DFT results

According to HSE, orthorhombic Ca3CoN3 (calcium cobalt nitride) (space group Cmcm, #63) has a calculated lowest direct bandgap of 1.29 eV.

At the HSE level, monoclinic C12H12FeN10O2 (space group P21/c, #14) shows a calculated lowest direct bandgap of 2.94 eV and a calculated Eg (with SOC) of 2.93 eV.

According to HSE, C6H16Cl4N2O4Pd (space group P-1) has a calculated lowest direct bandgap of 3.59 eV and a calculated Eg (with SOC) of 3.49 eV.

According to HSE, monoclinic AcWO4 (actinium tungsten oxide) (space group C2/c, #15) has a calculated lowest direct bandgap of 1.55 eV.

According to HSE, triclinic La2ZnCrO6 (lanthanum zinc chromium oxide) (space group P-1, #2) has a calculated lowest direct bandgap of 2.51 eV.

At the HSE level, orthorhombic FrMgFeF6 (francium magnesium iron fluoride) (space group Imma, #74) shows a calculated lowest direct bandgap of 5.17 eV and a calculated Eg (with SOC) of 5.16 eV.

According to HSE, monoclinic Cu4GeS4 (space group P21/c, #14) has a calculated lowest direct bandgap of 1.38 eV and a calculated Eg (with SOC) of 1.37 eV.

According to HSE, trigonal CsRbZn2As2 (cesium rubidium zinc arsenide) (space group P-3m1, #164) has a calculated lowest direct bandgap of 1.11 eV and a calculated Eg (with SOC) of 1.03 eV.